- Cl-Si(100)(2×1) with one Si-Cl bond on each dimer atom, one impact of a neutral 25 eV F atom, incident along the normal, aimed at a point 0.1 Å from the highest Si atom, on a line that passes 0.75 Å from Cl 1.9 Å above the top and 0.10 Å from Si at the top, slab at 0 K, depths below the host's highest atom, negative above it: r²SCAN molecular dynamics (remark: one trajectory, not a mean) kinetic energy of the slab (at 22.5 fs) 9.80 eV, kinetic energy of the slab (at 27.7 fs) 10.44 eV, kinetic energy of the slab (at 59.8 fs) 15.22 eV, kinetic energy of the slab (at 138.5 fs) 10.08 eV, kinetic energy of the slab (at 276.7 fs) 7.15 eV, kinetic energy of the slab (at 363.2 fs) 6.84 eV